Simulation summary

Formula; System; Method; Interlayer binding energy E_b of the two sheets [J m⁻²]
Te₂Se; freestanding sheet, parallel-stacked bilayer, Te on top of Se; rVV10; 0.281
ZnSnO3; sheet, two layers, parallel, O over O; r²SCAN+D3(BJ); 0.231
VSe₂H; freestanding sheet, bilayer, parallel stacking, Se over Se; r²SCAN+D3(BJ); 0.325
ordered In₀.₅Ga₀.₅Se; freestanding sheet, bilayer, one layer rotated by 180°, Se directly above Se; MACE-MPA-0+D3(BJ) (machine-learned potential); 0.160
HfSSe; freestanding sheet, 180°-twisted bilayer, Se-on-Hf stacking; PET-OMat-S+D3(BJ) (machine-learned potential); 0.364
lutetium oxide bromide; freestanding sheet, parallel-stacked bilayer, Br on top of Lu; SevenNet-l3i5+D3(BJ) (machine-learned potential); 0.261
boron monoselenide; freestanding sheet, 180°-twisted bilayer with Se in the hollow position; r²SCAN+rVV10; 0.255
SrH2S2; sheet, two layers, turned 180°, H over H; PET-OMAD-S+D3(BJ) (machine-learned potential); 0.118
Sb2S2Te; sheet, two layers, parallel, S over S; r²SCAN+D3(BJ); 0.174
GeSb₂Se₄; freestanding sheet, bilayer, parallel stacking, Se over Se; rev-vdW-DF2; 0.213
PbAt₂; freestanding sheet, untwisted bilayer, At over a subsurface At site of the other layer; rev-vdW-DF2; 0.204
germanium monophosphide; freestanding sheet, parallel-stacked bilayer, P on top of Ge; r²SCAN+D3(BJ); 0.308